Calculated properties

HSE06+D3(BJ) gives oxygen difluoride [P42/mnm] a calculated band gap of 3.2 eV. MACE-MPA-0 (machine-learned potential) predicts that Rh6CoCuGa8 [I4/mmm] has a ΔEf of -0.5 eV atom⁻¹.